Simulation summary

When amorphous germanium-antimony-selenium (40 at.% Ge, 29 at.% Sb and 31 at.% Se) is calculated with r2SCAN+rVV10 (remark: a learned potential made the glass; its conductivities tend to be high), the amorphous limit of thermal conductivity (Cahill–Pohl) at 300 K is 0.37 W/m·K, the Cahill-Pohl minimum thermal conductivity at high temperature is 0.38 W/m·K, the longitudinal sound velocity is 2.97 km/s and the shear wave velocity is 1.67 km/s.
When amorphous germanium-selenium (43 at.% Ge and 57 at.% Se) is calculated with r2SCAN+rVV10 (remark: a learned potential made the glass; its conductivities tend to be high), the amorphous limit of thermal conductivity (Cahill–Pohl) at 300 K is 0.33 W/m·K, the Cahill-Pohl minimum thermal conductivity at high temperature is 0.34 W/m·K, the longitudinal sound velocity is 2.61 km/s and the shear wave velocity is 1.45 km/s.
When a-Ta-Bi-O (cation ratio Ta:Bi = 71:29) is calculated with r2SCAN+rVV10 (remark: a learned potential made the glass), the amorphous limit of thermal conductivity (Cahill–Pohl) at 300 K is 0.66 W/m·K, the Cahill-Pohl minimum thermal conductivity at high temperature is 0.70 W/m·K, the longitudinal sound velocity is 3.49 km/s and the shear wave velocity is 1.95 km/s.
We ran r2SCAN+rVV10 on amorphous Ge16Si11P6Se67 (remark: a learned potential made the glass; its conductivities tend to be high) and found that its amorphous limit of thermal conductivity (Cahill–Pohl) at 300 K is 0.24 W/m·K, its Cahill-Pohl minimum thermal conductivity at high temperature is 0.25 W/m·K, its longitudinal sound velocity is 2.12 km/s and its shear wave velocity is 1.13 km/s.
When amorphous germanium-antimony-selenium-sulfur (7 at.% Ge, 35 at.% Sb, 8 at.% Se and 50 at.% S) is calculated with r2SCAN+rVV10 (remark: a learned potential made the glass; its conductivities tend to be high), the amorphous limit of thermal conductivity (Cahill–Pohl) at 300 K is 0.30 W/m·K, the Cahill-Pohl minimum thermal conductivity at high temperature is 0.30 W/m·K, the longitudinal sound velocity is 2.44 km/s and the shear wave velocity is 1.33 km/s.
We ran r2SCAN+rVV10 on amorphous Mg-doped SiO2 (5 cation % Mg) (remark: a learned potential made the glass) and found that its amorphous limit of thermal conductivity (Cahill–Pohl) at 300 K is 1.1 W/m·K, its Cahill-Pohl minimum thermal conductivity at high temperature is 1.2 W/m·K, its longitudinal sound velocity is 6.05 km/s and its shear wave velocity is 3.65 km/s.
When amorphous Si43C36H21 at 2.448 g/cm³ is calculated with r2SCAN+rVV10 (remark: a learned potential made the glass), the amorphous limit of thermal conductivity (Cahill–Pohl) at 300 K is 1.6 W/m·K, the Cahill-Pohl minimum thermal conductivity at high temperature is 2.3 W/m·K, the longitudinal sound velocity is 9.06 km/s and the shear wave velocity is 5.65 km/s.
When amorphous silicon-selenium (13 at.% Si and 87 at.% Se) is calculated with r2SCAN+rVV10 (remark: a learned potential made the glass; its conductivities tend to be high), the amorphous limit of thermal conductivity (Cahill–Pohl) at 300 K is 0.23 W/m·K, the Cahill-Pohl minimum thermal conductivity at high temperature is 0.24 W/m·K, the longitudinal sound velocity is 2.03 km/s and the shear wave velocity is 1.08 km/s.